1. δ-vanadyl phosphate, +2% [001] uniaxial strain: vdW-DF3-opt1 electron effective mass m* 2.92 mₑ
2. MgS in P3m1: DFT-PBEsol electron effective mass m* 0.25 mₑ
3. CAuClSe in Cmcm, -0.5% (010) biaxial strain: r2SCAN+D3(BJ) (remark: doubtful) electron effective mass m* 0.89 mₑ
4. K6ZnCdH10 in I-42m, +2% biaxial strain in the (001) plane: DFT-r2SCAN electron effective mass m* 0.63 mₑ